Computed values

PBE0-D3(BJ)//ωB97X-D3(BJ) run on Ir(acac)(cod) + CH3CH2I → Ir(C2H5)(acac)(cod)I (gas phase, oxidative addition), acac: acetylacetonate, cod: 1,5-cyclooctadiene (remark: the same calculation in ωB97M-V missed its lab check on activation energies; backside and radical paths weren't searched) finished: activation enthalpy ΔH‡ at 298 K for the singlet pathway from isolated reactants = 120.9 kJ/mol
ωB97M-V//ωB97X-D3(BJ) run on the gas-phase ligand exchange MoH2Cp2 + SiCl4 → MoHCp2Cl + SiHCl3 (remark: not checked against measurements) finished: activation enthalpy ΔH‡ at 298 K for the singlet pathway from isolated reactants = 136.4 kJ/mol
PBE0-D3(BJ)//ωB97X-D3(BJ) run on gas-phase ligand exchange SiH(N(CH3)2)3 + Zn(C2H5)2 → SiH(CH2CH3)(N(CH3)2)2 + Zn(N(CH3)2)(C2H5) (remark: not checked against measurements) finished: activation enthalpy ΔH‡ at 298 K for the singlet pathway from isolated reactants = 80.9 kJ/mol
PBE0-D3(BJ)//ωB97X-D3(BJ) run on the gas-phase protolysis Ru(Me-amd)2(CO)2 + CH3CH(CH3)OH → Ru(CH3CH(CH3)O)(Me-amd)(CO)2 + HMe-amd, HMe-amd: N,N'-dimethylacetamidine, Me-amd: N,N'-dimethylacetamidinate (remark: the same calculation in ωB97M-V missed its lab check on activation energies; the saddle lies below the separated products) finished: activation enthalpy ΔH‡ at 298 K for the singlet pathway from isolated reactants = 26.0 kJ/mol